Simulation summary

[HSE06] aluminum nitride, complex of Mg substituting for Al and Hf substituting for Al, charge +1, spin 1/2, about Cs symmetry, nucleus: Al with 4 N at 1.87 to 1.91 Å, 1.91 Å from the atom with the most spin, mean of 2 alike (remark: the isotropic part lacks core polarization): ²⁷Al isotropic hyperfine coupling constant = -26.2 MHz, axial part b of the aluminum-27 hyperfine interaction (A∥ = A_iso + 2b) = 1.04 MHz